{"compound": "neutral complex [CaCl(OH)(H₂O)₅] in water", "system": "distorted pentagonal bipyramidal, singlet", "method": "ωB97M-V/SMD//B3LYP-D4 with no outer waters", "Ca-Cl bond order (Wiberg)": 0.14, "minimum calcium–water Wiberg bond index": 0.04, "largest Ca–water Wiberg bond order": 0.06, "WBI(Ca–OH)": 0.05}